First-principles data

Formula & System & Functional & Remark & Result \\
\hline
a-InGaZnO$_{4}$ (low density, 4.75 g/cc) & O atom (neighbours Ga at 1.84 Å (which has 4 O), Ga at 1.89 Å (4 O), In at 2.25 Å (4 O), Zn at 2.44 Å (4 O); 2.61 Å from the defect) at an O vacancy holding two H (charge 0; as two H on metals; the missing O was bonded to 2 In and 1 Zn; nearest metals In at 2.1 Å, In at 2.5 Å, Zn at 2.5 Å, Zn at 2.6 Å and Zn at 3.7 Å) & DFT (r2SCAN) & not checked against measurements; a learned potential made the glass; with the core hole its sign may differ & initial-state O 1s binding-energy shift (relative to its element's mean in the defect-free film) -0.01 eV; initial-state O 1s binding-energy shift (relative to the same atom without the defect) -0.66 eV \\
non-crystalline In–Ga–Zn oxide with [In]:[Ga]:[Zn] = 1:3:2 & O atom (bonded to 2 In, 1 Ga and 1 Zn; 3.13 Å from the defect) at an O vacancy (charge +2; the missing O was bonded to 2 In and 1 Zn; nearest metals In at 2.2 Å, In at 2.5 Å, Zn at 2.7 Å, Ga at 3.4 Å and Ga at 3.5 Å) & DFT (r2SCAN) & not checked against measurements; a learned potential made the glass; includes a lasting rearrangement of the glass; without the cell's charged background, about 0.2 eV higher per unit of positive charge; with the core hole its sign may differ & initial-state O 1s binding-energy shift (relative to its element's mean in the defect-free film) 0.66 eV; initial-state O 1s binding-energy shift (relative to the same atom without the defect) 0.44 eV \\
amorphous Ga-Zn oxide (Ga:Zn = 1:5) & O atom (bonded to 5 Zn; 2.91 Å from the defect) at an O vacancy (charge +2; the missing O was bonded to 4 Zn; nearest metals Zn at 2.1 Å, Zn at 2.3 Å, Zn at 2.3 Å, Zn at 2.4 Å and Zn at 2.9 Å) & DFT (r2SCAN) & not checked against measurements; a learned potential made the glass; without the cell's charged background, about 0.2 eV higher per unit of positive charge; with the core hole its sign may differ & initial-state O 1s binding-energy shift (relative to its element's mean in the defect-free film) 0.48 eV; initial-state O 1s binding-energy shift (relative to the same atom without the defect) 0.66 eV \\
non-crystalline In–Ga–Zn oxide with [In]:[Ga]:[Zn] = 2:1:2 & O atom (bonded to 3 In and 1 Zn; 2.69 Å from the defect) at an O vacancy holding one H (charge -1; as H on metal; the missing O was bonded to 1 In, 1 Ga and 1 Zn; nearest metals Ga at 1.9 Å, Zn at 1.9 Å, In at 2.2 Å, In at 3.5 Å and Ga at 3.5 Å) & DFT (r2SCAN) & not checked against measurements; a learned potential made the glass; it may ionize in a larger cell; metals trap two of the electrons, and in HSE06 such forms are almost never as stable as charge +1; without the cell's charged background, about 0.2 eV higher per unit of positive charge; with the core hole its sign may differ & initial-state O 1s binding-energy shift (relative to its element's mean in the defect-free film) 0.07 eV; initial-state O 1s binding-energy shift (relative to the same atom without the defect) 0.01 eV \\
amorphous In-Ga mixed oxide with a molar In-to-Ga ratio of 3:1 & O atom (bonded to 4 In; 2.51 Å from the defect) at an O vacancy holding two H (charge 0; as two H on metals; the missing O was bonded to 2 In and 2 Ga; nearest metals Ga at 2.1 Å, In at 2.1 Å, Ga at 2.2 Å, In at 2.5 Å and Ga at 3.3 Å) & DFT (r2SCAN) & not checked against measurements; a learned potential made the glass; with the core hole its sign may differ & initial-state O 1s binding-energy shift (relative to its element's mean in the defect-free film) 0.06 eV; initial-state O 1s binding-energy shift (relative to the same atom without the defect) -0.05 eV \\
amorphous In-Ga-Zn oxide (In:Ga:Zn = 4:2:3) & O atom (bonded to 3 In and 1 Zn; 2.81 Å from the defect) at interstitial H (charge +1; as a hydroxyl; nearest metals Zn at 2.3 Å, In at 2.6 Å, In at 2.6 Å, Zn at 2.6 Å and In at 3.0 Å) & DFT (r2SCAN) & not checked against measurements; a learned potential made the glass; the structure isn't a minimum in HSE06; includes a lasting rearrangement of the glass; without the cell's charged background, about 0.2 eV higher per unit of positive charge; with the core hole its sign may differ & initial-state O 1s binding-energy shift (relative to its element's mean in the defect-free film) -0.15 eV; initial-state O 1s binding-energy shift (relative to the same atom without the defect) 0.08 eV \\
non-crystalline In–Ga–Zn oxide with [In]:[Ga]:[Zn] = 3:1:2 & O atom (of a hydroxyl; neighbours Zn at 1.94 Å (which has 4 O), In at 2.23 Å (6 O), Ga at 2.33 Å (5 O); H at 0.980 Å; 0.98 Å from the defect) at interstitial H (charge -1; as a hydroxyl; nearest metals Zn at 2.5 Å, Ga at 2.9 Å, In at 2.9 Å, Ga at 2.9 Å and In at 3.0 Å) & DFT (r2SCAN) & not checked against measurements; a learned potential made the glass; it may ionize in a larger cell; metals trap two of the electrons, and in HSE06 such forms are almost never as stable as charge +1; without the cell's charged background, about 0.2 eV higher per unit of positive charge; with the core hole its sign may differ & initial-state O 1s binding-energy shift (relative to its element's mean in the defect-free film) 1.00 eV; initial-state O 1s binding-energy shift (relative to the same atom without the defect) 1.48 eV \\
non-crystalline In–Ga–Zn oxide with [In]:[Ga]:[Zn] = 3:2:1 & O atom (neighbours Ga at 1.83 Å (which has 4 O), Ga at 1.85 Å (4 O), Ga at 1.95 Å (5 O); 2.42 Å from the defect) at an O vacancy holding one H (charge +1; as H on metal; the missing O was bonded to 2 In and 2 Ga; nearest metals In at 2.0 Å, Ga at 2.3 Å, In at 2.3 Å, Ga at 2.4 Å and In at 2.9 Å) & DFT (r2SCAN) & not checked against measurements; a learned potential made the glass; without the cell's charged background, about 0.2 eV higher per unit of positive charge; with the core hole its sign may differ & initial-state O 1s binding-energy shift (relative to its element's mean in the defect-free film) 0.81 eV; initial-state O 1s binding-energy shift (relative to the same atom without the defect) 0.59 eV \\
non-crystalline In–Ga–Zn oxide with [In]:[Ga]:[Zn] = 1:3:6 & O atom (bonded to 1 In, 1 Ga and 2 Zn; 2.72 Å from the defect) at interstitial H (charge +1; as a hydroxyl; nearest metals Zn at 2.4 Å, Ga at 2.4 Å, Ga at 2.5 Å, Ga at 2.5 Å and Zn at 2.6 Å) & DFT (r2SCAN) & not checked against measurements; a learned potential made the glass; includes a lasting rearrangement of the glass; without the cell's charged background, about 0.2 eV higher per unit of positive charge; with the core hole its sign may differ & initial-state O 1s binding-energy shift (relative to its element's mean in the defect-free film) 0.24 eV; initial-state O 1s binding-energy shift (relative to the same atom without the defect) -0.32 eV \\
Ga$_{2}$O$_{3}$ (amorphous) & O atom (bonded to 3 Ga; 3.03 Å from the defect) at an O vacancy (charge +2; the missing O was bonded to 3 Ga; nearest metals Ga at 2.3 Å, Ga at 2.4 Å, Ga at 2.7 Å, Ga at 3.0 Å and Ga at 3.3 Å) & DFT (r2SCAN) & not checked against measurements; a learned potential made the glass; without the cell's charged background, about 0.2 eV higher per unit of positive charge; with the core hole its sign may differ & initial-state O 1s binding-energy shift (relative to its element's mean in the defect-free film) 0.58 eV; initial-state O 1s binding-energy shift (relative to the same atom without the defect) 0.75 eV \\
non-crystalline In–Ga–Zn oxide with [In]:[Ga]:[Zn] = 4:1:1 & interstitial H (charge -1; with two electrons trapped on metals) & DFT (r2SCAN) & not checked against measurements; a learned potential made the glass; without the cell's charged background, about 0.2 eV higher per unit of positive charge; with the core hole its sign may differ; some sites may ionize in a larger cell; some sites aren't minima in HSE06; some sites include a lasting rearrangement of the glass; most sites are probably less stable than at charge +1 & initial-state O 1s binding-energy shift (averaged over the O other than a hydroxyl's within 4 Å of the defect, relative to the same atoms without it, mean over 16 sites) -0.06 eV; initial-state O 1s binding-energy shift (averaged over the O other than a hydroxyl's within 4 Å of the defect, relative to the same atoms without it, lowest of 16 sites) -0.20 eV; initial-state O 1s binding-energy shift (averaged over the O other than a hydroxyl's within 4 Å of the defect, relative to the same atoms without it, highest of 16 sites) 0.11 eV \\
amorphous Ga-Zn mixed oxide with a molar Ga-to-Zn ratio of 1:2 & O atom (bonded to 1 Ga and 3 Zn; 3.26 Å from the defect) at an O vacancy holding one H (charge +1; as H on metal; the missing O was bonded to 2 Ga and 2 Zn; nearest metals Ga at 1.7 Å, Zn at 2.5 Å, Zn at 2.7 Å, Zn at 3.4 Å and Ga at 3.6 Å) & DFT (r2SCAN) & not checked against measurements; a learned potential made the glass; includes a lasting rearrangement of the glass; without the cell's charged background, about 0.2 eV higher per unit of positive charge; with the core hole its sign may differ & initial-state O 1s binding-energy shift (relative to its element's mean in the defect-free film) 0.35 eV; initial-state O 1s binding-energy shift (relative to the same atom without the defect) -0.10 eV \\
amorphous In-Ga mixed oxide with a molar In-to-Ga ratio of 1:1 & O atom (bonded to 2 In and 1 Ga; 1.88 Å from the defect) at interstitial H (charge -1; as a hydroxyl; nearest metals Ga at 2.5 Å, In at 2.6 Å, Ga at 2.8 Å, In at 3.2 Å and In at 3.3 Å) & DFT (r2SCAN) & not checked against measurements; a learned potential made the glass; metals trap two of the electrons, and in HSE06 such forms are almost never as stable as charge +1; without the cell's charged background, about 0.2 eV higher per unit of positive charge; with the core hole its sign may differ & initial-state O 1s binding-energy shift (relative to its element's mean in the defect-free film) -0.22 eV; initial-state O 1s binding-energy shift (relative to the same atom without the defect) 0.25 eV \\
amorphous In-Zn mixed oxide with a molar In-to-Zn ratio of 2:1 & O atom (bonded to 3 In; 3.10 Å from the defect) at an O vacancy holding one H (charge -1; as H on metal; the missing O was bonded to 3 In and 1 Zn; nearest metals In at 1.8 Å, In at 2.0 Å, Zn at 2.1 Å, In at 3.2 Å and In at 3.4 Å) & DFT (r2SCAN) & not checked against measurements; a learned potential made the glass; it may ionize in a larger cell; metals trap two of the electrons, and in HSE06 such forms are almost never as stable as charge +1; includes a lasting rearrangement of the glass; without the cell's charged background, about 0.2 eV higher per unit of positive charge; with the core hole its sign may differ & initial-state O 1s binding-energy shift (relative to its element's mean in the defect-free film) -0.20 eV; initial-state O 1s binding-energy shift (relative to the same atom without the defect) -0.01 eV \\
amorphous In-Zn mixed oxide with a molar In-to-Zn ratio of 1:5 & O atom (of a hydroxyl; neighbours Zn at 2.07 Å (which has 4 O), Zn at 2.08 Å (4 O), In at 2.30 Å (5 O); H at 0.973 Å; 0.97 Å from the defect) at an O vacancy holding two H (charge +2; as one H on metal and a hydroxyl; the missing O was bonded to 3 In; nearest metals In at 2.1 Å, In at 2.2 Å, In at 2.9 Å, Zn at 3.5 Å and In at 3.6 Å) & DFT (r2SCAN) & not checked against measurements; a learned potential made the glass; without the cell's charged background, about 0.2 eV higher per unit of positive charge; with the core hole its sign may differ & initial-state O 1s binding-energy shift (relative to its element's mean in the defect-free film) 1.13 eV; initial-state O 1s binding-energy shift (relative to the same atom without the defect) 1.63 eV \\